According to PBE+D3, beta-tin Si has an average DOS within approximately ±0.2 eV of the Fermi level of 0.353 states/eV per atom and an average Fermi velocity of 12.61 10⁵ m/s. According to SevenNet-l3i5 (machine-learned potential), SrZrCo4Ge4 (C2/m) (+0.75% biaxial strain in the (010) plane) has a volume of 16.0 Å^3/atom.